At the GGA-PBEsol level, CuPt-ordered GaInSb$_{2}$ shows a cell volume per atom of 31.6 Å3/atom.

At the MS2 level, trigonal AlInP$_{2}$ (space group P3m1, #156) (P3m1 order with 33% unlike pairs) shows a cell volume per atom of 23.0 Å3/atom.

According to LDA, β-Nb2N (space group P-31m) has a cell volume per atom of 13.0 Å3/atom.

At the PET-OMAD-S (machine-learned potential) level, monoclinic TiZr$_{2}$GeO$_{8}$ (space group Cm, #8) (+2% biaxial strain in the (100) plane) shows a cell volume per atom of 13.3 Å3/atom.

According to r²SCAN, cubic GaCu$_{3}$N (space group Pm$\bar{3}$m, #221) has a cell volume per atom of 12.3 Å3/atom.

At the GGA-PBEsol level, monoclinic WTiO$_{5}$ (space group Pm, #6) (at 7.5 GPa) shows a cell volume per atom of 11.4 Å3/atom.

At the r²SCAN level, HfWO5 (space group C2) (+3.6% biaxial strain in the (100) plane) shows a cell volume per atom of 12.9 Å3/atom.

At the PET-OMat-S (machine-learned potential) level, SnSi2O6 (space group C2) shows a cell volume per atom of 14.9 Å3/atom.

At the SevenNet-l3i5 (machine-learned potential) level, rhombohedral GaAl$_{3}$In$_{4}$S$_{12}$ (space group R3, #146) shows a cell volume per atom of 20.3 Å3/atom.

At the GGA-PBEsol level, trigonal MoNbN$_{2}$ (space group P$\bar{3}$m1, #164) (P-3m1 order with 62% unlike pairs) shows a cell volume per atom of 10.3 Å3/atom.

At the PBE+D4 level, trigonal HgLiB$_{2}$C$_{2}$ (space group P$\bar{3}$m1, #164) (at 2 GPa) shows a cell volume per atom of 10.1 Å3/atom.

According to PET-OMAD-S (machine-learned potential), trigonal SnSi$_{5}$ (space group P3m1, #156) has a cell volume per atom of 22.1 Å3/atom.

At the GGA-PBE level, CdSnTe3 (space group R3m) (+4.5% uniaxial strain along [1-100]) shows a cell volume per atom of 31.4 Å3/atom.

At the SevenNet-l3i5 (machine-learned potential) level, orthorhombic Cu$_{7}$MnAs$_{4}$ (space group Amm2, #38) shows a cell volume per atom of 14.5 Å3/atom.

At the PBEsol+D3(BJ) level, orthorhombic Sn$_{2}$CTe$_{6}$ (space group C222, #21) (at 1 GPa) (remark: doubtful: it relaxed to a cell whose proportions differ from the given one's by over 8%) shows a cell volume per atom of 39.0 Å3/atom.

According to PET-OMat-S (machine-learned potential), triclinic Al$_{2}$Li$_{2}$SiGe$_{3}$O$_{12}$ (space group P1, #1) (+1.6% uniaxial strain along [100]) has a cell volume per atom of 10.9 Å3/atom.

According to PBE+D3(BJ), tetragonal Zn$_{6}$CdMgS$_{8}$ (space group P$\bar{4}$2m, #111) has a cell volume per atom of 20.8 Å3/atom.

According to PET-OMAD-S (machine-learned potential), HfZr2N3 (space group P-3m1) (+1.2% uniaxial strain along [11-20]) has a cell volume per atom of 11.7 Å3/atom.

At the GFN1-xTB (tight binding) level, trigonal In$_{2}$PAs (space group P3m1, #156) shows a cell volume per atom of 27.3 Å3/atom.

According to PBE+U, Ba2MgCr3O9 (space group Fmm2) has a cell volume per atom of 11.9 Å3/atom.

At the GGA-PBE level, cubic NbTiLaCsO$_{6}$ (space group F$\bar{4}$3m, #216) shows a cell volume per atom of 13.5 Å3/atom.

At the PET-OMAD-S (machine-learned potential) level, monoclinic In$_{5}$Co$_{2}$Zr$_{4}$ (space group P2/m, #10) (+3% biaxial strain in the (001) plane) shows a cell volume per atom of 20.5 Å3/atom.

According to SevenNet-0 (machine-learned potential), orthorhombic Sn$_{2}$LaNaO$_{6}$ (space group Amm2, #38) has a cell volume per atom of 13.7 Å3/atom.

According to rigid-ion Morse (force field), orthorhombic SnTiBa$_{2}$O$_{6}$ (space group Amm2, #38) (+1% uniaxial strain along [001]) (remark: doubtful) has a cell volume per atom of 13.5 Å3/atom.

At the PET-OMAD-S+D3(BJ) (machine-learned potential) level, orthorhombic GeSiO$_{4}$ (space group Cmmm, #65) (-1.5% biaxial strain in the (001) plane) shows a cell volume per atom of 8.3 Å3/atom.

At the r²SCAN level, tetragonal Ga$_{3}$As$_{2}$Sb (space group I$\bar{4}$m2, #119) shows a cell volume per atom of 24.8 Å3/atom.

According to PET-OMat-S (machine-learned potential), tetragonal LiZr (space group P4/nmm, #129) has a cell volume per atom of 21.7 Å3/atom.

According to GGA-PBEsol, tetragonal WS$_{3}$ (space group P4/ncc, #130) (at 3 GPa) has a cell volume per atom of 20.7 Å3/atom.

At the GGA-PBEsol level, orthorhombic SnGaAg$_{2}$Cu$_{4}$ (space group Amm2, #38) (+2% biaxial strain in the (010) plane) shows a cell volume per atom of 14.5 Å3/atom.

According to GGA-PBEsol, orthorhombic Fe$_{2}$Sr$_{3}$O$_{5}$ (space group Immm, #71) (+1% biaxial strain in the (001) plane) has a cell volume per atom of 13.6 Å3/atom.

According to MACE-MPA-0 (machine-learned potential), monoclinic Nb$_{4}$Ta$_{3}$P$_{7}$ (space group C2/m, #12) has a cell volume per atom of 15.7 Å3/atom.

According to GGA-PBEsol, HfNbIr2O8 (space group C2/m) (+2% uniaxial strain along [001]) has a cell volume per atom of 11.3 Å3/atom.